Calculated properties

DFT (PBEsol) gives BaRu2Sn (space group R-3m) a C12 of 135.7 GPa, a C13 of 15.99 GPa, a C33 of 95.50 GPa, a C44 of 12.38 GPa, a maximum site-projected spin moment of 0.369 μB and a polycrystalline Poisson's ratio ν (Hill average) of 0.348.